DFT results

Crystal  Case  Functional  Average QTAIM atomic charge of Lu [e]  Average QTAIM atomic charge of Hf [e]  Average QTAIM atomic charge of O [e]
monoclinic (P21/c) HfO2 with Lu on 6.25% of the cation sites and compensating vacancies on 1.56% of the O sites  clamped to the polar phase's (111) plane at +2% biaxial strain, in its own lowest orientation, one quasi-random Hf30Lu2O63 cell  r2SCAN+rVV10  2.19  2.72  -1.36